{"compound": "La2Pt4AuSn3", "space_group": "#115", "system": "neutral H in an interstitial position, calculated in a cell of 30 atoms", "method": "WC", "mean density of states in a window of roughly ±0.4 eV centred on EF [states/eV per atom]": 0.566}
{"compound": "Hf2Zr2GaSi", "space_group": "#5", "method": "HISS", "volume per atom [Å3/atom]": 19.5}